Computed values

orthorhombic Cs4Na2Li2TeSe3 in Fmm2
functional: DFT-PBEsol
average volume per atom: 32.1 Å3/atom